{"formula": "α-cristobalite SiO2(101) with 4.9 single silanols per nm²", "case": "band of the Si-O stretch of OH bonded to Si (mixed with the motion of the slab's own bonds; bend of OH bonded to Si; 5 modes per cell) at the reacting site before the step O-Ru(C5H5)(CO)2* + H2O → O-Ru(OH)(CO)2* + CpH (earlier: RuCpEt(CO)2 binds at O-H and loses Et as C2H6), 1.6 nm² cell", "xc": "r²SCAN+rVV10", "remark": "such values missed their lab check in r2SCAN+rVV10", "harmonic wave number of the lowest-energy mode in the band [cm⁻¹]": 889, "harmonic wave number of the uppermost mode in the band [cm⁻¹]": 954}